Computed values

Zr8Co2Ni (space group No. 12) by DFT (r2SCAN) => logarithmic derivative of the magnetic moment with respect to volume 5.04, K 109 GPa
Yb3Ni6Si2 (space group No. 229) by DFT (r2SCAN) => ΔH_f -0.55 eV atom⁻¹